Formula & Space group & Case & experiment & Theory & Remark & Result \\
\hline
film of cubic Cu(111) on orthorhombic TaNi$_{3}$(010), fit 4 & - & - & - & r²SCAN+rVV10 & - & ideal work of separation (W$_{sep}$) 3.82 J m-2; minimum interfacial distance 2.25 Å; work function difference (Cu minus TaNi$_{3}$) 0.128 eV \\
tetragonal W$_{5}$Si$_{3}$(110)/orthorhombic Ag$_{3}$AsS$_{4}$(010) & - & - & - & r²SCAN+rVV10 with HSE06 band edges & this method failed a lab check: a barrier's change between two metals on one substrate & E$_{c}$ − E$_{F}$ at the interface 0.366 eV; E$_{F}$ − E$_{v}$ at the interface 1.22 eV \\
P213 CoSi(110) on Pnma YAlO3(001) & - & - & - & r²SCAN+rVV10 & this method failed a lab check: work of separation & ideal work of separation (W$_{sep}$) 1.41 J m-2 \\
I41/amd Mo2N(001) on Fd-3m Si(100) & - & - & - & r²SCAN+rVV10 with HSE06 band edges & this method failed a lab check: a barrier's change between two metals on one substrate & E$_{c}$ − E$_{F}$ at the interface 0.654 eV; E$_{F}$ − E$_{v}$ at the interface 0.462 eV \\
cubic MgS(100)/cubic LiF(100) stack, fit 2 & - & - & - & r²SCAN+rVV10 with HSE06 band edges & - & valence band lineup (MgS measured from LiF) 4.62 eV; conduction band lineup (MgS measured from LiF) -3.40 eV \\
1T-niobium ditelluride & - & no spin & - & r²SCAN+rVV10 & - & formation energy per atom -0.51 eV atom⁻¹ \\
GaAs/In$_{0.125}$Al$_{0.4375}$Ga$_{0.4375}$P heterojunction, pseudomorphic on GaAs(001) & - & - & - & HSE06+SOC & - & conduction band lineup (In$_{0.125}$Al$_{0.4375}$Ga$_{0.4375}$P measured from GaAs) -0.00983 eV; valence band lineup (GaAs measured from In$_{0.125}$Al$_{0.4375}$Ga$_{0.4375}$P) 0.595 eV; computed E$_{g}$(GaAs) 1.30 eV; computed E$_{g}$(In$_{0.125}$Al$_{0.4375}$Ga$_{0.4375}$P) 1.89 eV \\
cubic Si(100)/tetragonal HfO$_{2}$(001) stack & - & - & the interface of Si with HfO2: valence band offset 2.5 eV (in size, film, internal photoemission), conduction band offset 1.47 eV (HfO2's edge is the higher, film, XPS) & r²SCAN+rVV10 with HSE06 band edges & - & valence band lineup (Si measured from HfO$_{2}$) 4.28 eV; conduction band lineup (Si measured from HfO$_{2}$) -0.908 eV \\
GaGeO$_{3}$ & P2$_{1}$/c, no. 14 & - & - & r²SCAN & - & calculated density 5.35 g cm⁻³; formation energy ΔE$_{cp}$ relative to the most competing phases 132 meV per atom; cohesion energy 4.78 eV atom⁻¹ \\
film of cubic CaTe(100) on tetragonal CdSnAs$_{2}$(110) & - & - & - & r²SCAN+rVV10 & - & ideal work of separation (W$_{sep}$) 0.508 J m-2; minimum interfacial distance 2.85 Å; potential step due to the interface dipole -0.931 eV \\
cubic Cu(111)/hexagonal Sr$_{3}$GaN$_{3}$(0001) & - & - & - & r²SCAN+rVV10 with HSE06 band edges & this method failed a lab check: a barrier's change between two metals on one substrate & E$_{c}$ − E$_{F}$ at the interface -0.251 eV; E$_{F}$ − E$_{v}$ at the interface 1.67 eV \\
1L-PtSSe/1L-InSe & - & - & - & r²SCAN+rVV10 with HSE06 band edges & - & conduction band lineup (PtSSe measured from InSe) 0.0726 eV \\
film of cubic BAs(111)B on rhombohedral RbTmS$_{2}$(0001) & - & - & - & r²SCAN+rVV10 & - & ideal work of separation (W$_{sep}$) 0.471 J m-2; minimum interfacial distance 3.50 Å \\
film of trigonal PdTe$_{2}$(0001) on trigonal CaMg$_{2}$N$_{2}$(10$\bar{1}$1), fit 4 & - & - & - & r²SCAN+rVV10 & - & minimum interfacial distance 2.25 Å; potential step due to the interface dipole 1.75 eV \\
tetragonal MgGeP$_{2}$(110)/trigonal CaCd$_{2}$Sb$_{2}$(0001) stack & - & - & - & r²SCAN+rVV10 with HSE06 band edges & - & valence band lineup (MgGeP$_{2}$ measured from CaCd$_{2}$Sb$_{2}$) -0.884 eV; conduction band lineup (MgGeP$_{2}$ measured from CaCd$_{2}$Sb$_{2}$) 0.623 eV \\
InGaP$_{2}$(110)/Be interface & - & - & - & r²SCAN with HSE06 band edges & this method failed a lab check: a barrier's change between two contacts on one III–V crystal; this method failed a lab check: a barrier's change between two nitrides or other such compounds on Si or Ge & E$_{c}$ − E$_{F}$ at the interface 0.604 eV; E$_{F}$ − E$_{v}$ at the interface 1.13 eV \\